DFT results

crystal; symmetry; method; result
BaTi2PdAs4; Pmmn; DFT-r2SCAN; average volume per atom 21.8 Å³/atom
Ac₂CoN₂; I4/mmm, No. 139; DFT-r2SCAN; "largest site-resolved magnetic moment 1.54 Bohr magnetons; magnetic polarization J 0.00 T; magnitude of the spin polarization at the Fermi level 0.00 %"
ScMoSbO6; P-1; r2SCAN+rVV10; calculated lowest direct bandgap 2.28 eV
ScW₇; P4/mmm, No. 123; DFT-r2SCAN; "ρ 16.78 g/cc; atomisation energy per atom 7.36 eV atom⁻¹; DOS at the Fermi level 0.547 per eV per atom"